First-principles data

crystal & space group & functional & result \\
\hline
C$_{6}$H$_{4}$B$_{2}$N$_{2}$SeCl$_{6}$ & C2/c, #15 & r²SCAN+rVV10 & calculated energy gap 2.0 eV \\
Pd$_{3}$Tl$_{2}$Se$_{2}$ & R$\bar{3}$m, #166 & r2SCAN & ΔE$_{f}$ -0.4 eV atom⁻¹ \\